crystal & symmetry & functional & result \\
\hline
RbBeScSe$_{3}$ & P2$_{1}$/m & r2SCAN+rVV10 & electron mass (along b) 0.35 m_e; electron mass (along a) 1.6 m_e; electron mass (normal to the ab plane) 5.7 m_e \\
BeBrCl & Ima2 & r2SCAN+rVV10 & electron mass (along a) 0.53 m_e; electron mass (along c) 0.61 m_e; electron mass (along b) 0.74 m_e \\
quartz-type BPO4 & P3121 & DFT-r2SCAN & electron mass (in the ab plane) 0.56 m_e; electron mass (along c) 0.55 m_e \\
AgFe$_{2}$Br$_{6}$Cl$_{2}$ & P$\bar{1}$ & r2SCAN+U+rVV10 & electron mass (at 16° from the normal to the ab plane) 10 m_e; electron mass (at 18° from a) 17 m_e \\
K$_{2}$Ni$_{2}$ZrS$_{4}$ & P$\bar{1}$ & DFT-r2SCAN & electron mass (along a) 0.30 m_e; electron mass (at 6° from the normal to the ab plane) 0.72 m_e; electron mass (at 13° from the normal to the ac plane) 2.5 m_e \\
CsInCl$_{2}$F$_{2}$ & P4/mmm & r2SCAN+rVV10 & electron mass (in the ab plane) 0.52 m_e; electron mass (along c) 0.32 m_e \\
Na2Zn2TeO6 & C2/m & DFT-r2SCAN & electron mass (along b) 0.37 m_e; electron mass (at 2° from a) 0.38 m_e; electron mass (at 2° from the normal to the ab plane) 0.51 m_e \\
C$_{12}$H$_{12}$N$_{4}$O$_{4}$Zn & P$\bar{1}$ & r2SCAN+rVV10 & electron mass (at 20° from the normal to the ac plane) 3.2 m_e; electron mass (at 19° from a) 5.5 m_e; electron mass (at 8° from the normal to the ab plane) 42 m_e \\
BaZrN$_{2}$ & I$\bar{4}$2d & DFT-r2SCAN & electron mass (in the ab plane) 0.92 m_e; electron mass (along c) 11 m_e \\
Cs$_{2}$TlSbO$_{4}$ & I$\bar{4}$ & r2SCAN+rVV10 & electron mass (in the ab plane) 1.5 m_e; electron mass (along c) 0.66 m_e \\
Ba$_{4}$N$_{2}$IBr & R$\bar{3}$m & r2SCAN+rVV10 & electron mass (in the ab plane) 0.52 m_e; electron mass (along c) 0.73 m_e \\
Rb$_{2}$UIBr$_{5}$ & Cm & r2SCAN+U & electron mass (along b) 6.5 m_e; electron mass (at 15° from [10−1]) 10 m_e; electron mass (at 21° from [101]) 17 m_e \\
GeSeCl$_{2}$ & Pnna & r2SCAN+rVV10 & electron mass (along b) 0.64 m_e; electron mass (along a) 0.72 m_e; electron mass (along c) 1.6 m_e \\
KLa2AgS4 & Cmcm & r2SCAN+rVV10 & electron mass (along a) 0.48 m_e; electron mass (along b) 1.1 m_e; electron mass (along c) 6.5 m_e \\
lead selenohypodiphosphate & P2$_{1}$/c & r2SCAN+rVV10 & electron mass (at 17° from the normal to the bc plane) 0.36 m_e; electron mass (at 17° from c) 0.66 m_e; electron mass (along b) 1.1 m_e \\
CaMoF$_{6}$ & R$\bar{3}$ & r2SCAN+U & electron mass (in the ab plane) 23 m_e; electron mass (along c) 14 m_e \\
PbWO$_{4}$I & C2/m & r2SCAN+rVV10 & electron mass (at 3° from c) 0.50 m_e; electron mass (at 3° from the normal to the bc plane) 7.2 m_e; electron mass (along b) 20 m_e \\
Mn$_{3}$VO$_{8}$ & Cmc2$_{1}$ & r2SCAN+U & electron mass (along c) 5.6 m_e; electron mass (along a) 7.9 m_e; electron mass (along b) 21 m_e \\
orthorhombic Ce1 Cl5 Na2 & Cmcm & r2SCAN+U & electron mass (along a) 36 m_e \\
Lu$_{2}$Mo$_{4}$O$_{15}$ & P2$_{1}$/c & DFT-r2SCAN & electron mass (at 9° from the normal to the ab plane) 3.1 m_e; electron mass (along b) 4.3 m_e; electron mass (at 9° from a) 8.6 m_e \\
NaPb$_{2}$CeTe$_{4}$ & P2/m & r2SCAN+rVV10 & electron mass (along b) 3.4 m_e; electron mass (at 6° from [101]) 6.9 m_e; electron mass (at 7° from [10−1]) 14 m_e \\
C$_{22}$H$_{8}$F$_{8}$ & P$\bar{1}$ & r2SCAN+rVV10 & electron mass (at 8° from [011]) 5.6 m_e; electron mass (at 24° from the normal to the ac plane) 7.3 m_e \\
C4H5O2N3 & P21 & r2SCAN+rVV10 & electron mass (along b) 1.6 m_e; electron mass (along a) 1.7 m_e \\
rubidium indium diphosphate & P2$_{1}$/c & DFT-r2SCAN & electron mass (along b) 0.45 m_e; electron mass (at 5° from [10−1]) 0.56 m_e; electron mass (at 3° from [101]) 0.57 m_e \\
CuInNpSe$_{3}$ & Cmcm & r2SCAN+rVV10 & electron mass (along c) 2.5 m_e; electron mass (along a) 2.8 m_e; electron mass (along b) 4.1 m_e \\
Rb2TiOs3O12 & C2 & DFT-r2SCAN & electron mass (along c) 1.0 m_e; electron mass (along b) 1.9 m_e \\
K$_{2}$CaUSe$_{4}$ & P2/m & r2SCAN+rVV10 & electron mass (along b) 2.1 m_e; electron mass (along a) 2.6 m_e \\
BaFePuO6 & P-31c & r2SCAN+U & electron mass (in the ab plane) 15 m_e; electron mass (along c) 48 m_e \\
monoclinic Ag2 Ca2 S6 U1 & C2/m & r2SCAN+rVV10 & electron mass (at 4° from c) 17 m_e \\
caesium acetylide & P$\bar{6}$2m & DFT-r2SCAN & electron mass (in the ab plane) 0.66 m_e; electron mass (along c) 0.99 m_e \\
Tl$_{2}$CdInCl$_{5}$ & Immm & r2SCAN+rVV10 & electron mass (along a) 0.58 m_e; electron mass (along b) 0.64 m_e; electron mass (along c) 0.68 m_e \\
SrYCuSe$_{3}$ & Cmcm & DFT-r2SCAN & electron mass (along a) 0.36 m_e; electron mass (along b) 0.97 m_e; electron mass (along c) 1.1 m_e \\